Calculated properties

PET-OMat-S (machine-learned potential) run on Ti3Co3Si2Ge (space group P-6) finished: volume per atom = 13.2 Å3/atom
PBEsol run on TaWSi4 (space group Cmmm), (010) surface, 4.0 Å film finished: average DOS within approximately ±0.2 eV of the Fermi level = 1.089 states/eV per atom
HSE06@PBE run on orthorhombic GeSiO₄ (space group Pmn2₁, No. 31), (100) facet, 7.0 Å slab finished: electron affinity (EA) = 5.50 eV
HSE06 run on rhombohedral PtTiGe (space group R3m, No. 160), neutral interstitial oxygen, biaxially strained by -0.5% in the (111) plane, cell of 24 atoms finished: calculated maximum bandgap in the neighbourhood of the Fermi energy = 1.288 eV, calculated energy gap between occupied and unoccupied states = 1.288 eV
HSE06 run on vacancy-ordered double perovskite rubidium hexabromostannate, substitutional cesium on the rubidium site, 1 out of 8 finished: calculated energy gap between occupied and unoccupied states = 2.393 eV
r²SCAN run on cubic SnTiBa₂O₆ (space group Fm-3m, No. 225), neutral barium vacancy, calculated in a cell of 30 atoms finished: highest spin moment of any atom = 0.141 μ_B
PBEsol run on orthorhombic ReMoS₄ (space group Pmmn, No. 59), sheet, 2 layers thick finished: workfunction = 4.49 eV
PBE run on rhombohedral NbTiC₂ (space group R-3m, No. 166), (11-20) facet, 9.3 Å slab (remark: doubtful: it includes the strain energy of another functional's geometry) finished: surface formation energy = 3.32 J m-2
PBE0 run on orthorhombic Cs₄PCl (space group Pmc2₁, No. 26), neutral chlorine vacancy, calculated in a cell of 24 atoms (remark: doubtful: the run may have ended in a false, metastable or unconverged electronic or spin state) finished: calculated maximum bandgap in the neighbourhood of the Fermi energy = 0.632 eV, calculated energy gap between occupied and unoccupied states = 0.632 eV, highest spin moment of any atom = 0.228 μ_B
LAK run on monoclinic Al₄GaInN₆ (space group Cm, No. 8) finished: calculated energy gap = 3.35 eV
PBE run on orthorhombic BiAlAg₆ (space group Pmm2, No. 25), substitutional zinc on the aluminum site, 1 out of 4 finished: substitution energy = 0.14 eV
PBE run on ZB indium(III) phosphide, neutral phosphorus vacancy, In-rich case, periodic cell with 32 atoms finished: E_f = 2.18 eV
optB86b-vdW run on orthorhombic NiCoGeSi (space group Pmn2₁, No. 31) finished: average DOS within approximately ±0.2 eV of the Fermi level = 0.353 states/eV per atom
HSE06 run on hexagonal MoWSe₂Te₂ (space group P-6m2, No. 187), substitutional antimony on the selenium site, with 25% antimony (remark: doubtful: the moment doesn't fit the electron count, so bands are partly filled on this k-mesh) finished: calculated energy gap between occupied and unoccupied states = 0.000 eV, total spin magnetic moment of the cell = 0.513 μ_B, highest spin moment of any atom = 0.352 μ_B
PBEsol run on monoclinic SnSi₂GeO₈ (space group C2, No. 5) finished: bulk modulus B = 14 GPa
SevenNet-l3i5 (machine-learned potential) run on tetragonal AlNaGe (space group P4/nmm, No. 129), (100) facet, 6.2 Å slab finished: surface formation energy = 0.46 J m-2
r²SCAN run on monoclinic Mo₃WN₄ (space group Cm, No. 8), substitutional vanadium on the tungsten site (site 1 of 2), 1 out of 4 finished: substitution energy = -1.78 eV
r²SCAN run on R8 Si (space group R-3), (11-20) surface, 7.0 Å film, hydrogen-capped finished: nucleus-to-nucleus film thickness excluding hydrogen atoms = 6.785 Å, smallest separation between two non-hydrogen atoms = 2.310 Å
PBE run on SnSiO4 (space group Cmmm), (010) surface, 9.8 Å film finished: average nearest-neighbor distance = 1.863 Å, z_max − z_min of the slab's atomic positions = 8.839 Å, separation of the closest pair of atoms = 1.737 Å
PBE run on orthorhombic NbTi₄N₅ (space group Immm, No. 71) finished: average DOS within approximately ±0.2 eV of the Fermi level = 0.455 states/eV per atom
MACE-MPA-0 (machine-learned potential) run on orthorhombic SnSi₃GeC₅ (space group C222₁, No. 20) finished: modulus of rigidity (Hill average) = 111.3 GPa, modulus of elasticity (Hill average) = 276.6 GPa, ω_max(Γ) of the simulation cell = 779.0 cm⁻¹, mixing energy relative to SnSi₄C₅ and SnGe₄C₅ in the I-4m2 structure = 13.36 meV/atom, Poisson's ratio from the Hill-averaged bulk and shear moduli = 0.243, Vickers hardness predicted by an empirical model = 16.80 GPa
r2SCAN+D3(BJ) run on tetragonal AgO₄I (space group I-42m, No. 121), substitutional selenium on the iodine site, 1 out of 4 (remark: doubtful) finished: cell length c = 6.940 Å, mean dopant-site bond length (CN = 4) = 1.666 Å
PBEsol run on rhombohedral NbSbF (space group R3m, No. 160), (11-20) facet, 4.6 Å slab finished: average nearest-neighbor distance = 2.342 Å, z_max − z_min of the slab's atomic positions = 3.162 Å, separation of the closest pair of atoms = 2.113 Å
SevenNet-0 (machine-learned potential) run on rhombohedral SnSc₂PbO₆ (space group R3, No. 146) finished: modulus of rigidity (Hill average) = 52.08 GPa, modulus of elasticity (Hill average) = 138.2 GPa, elastic modulus C11 = 225.7 GPa, elastic modulus C12 = 114.7 GPa, elastic modulus C13 = 86.98 GPa, elastic modulus C33 = 182.9 GPa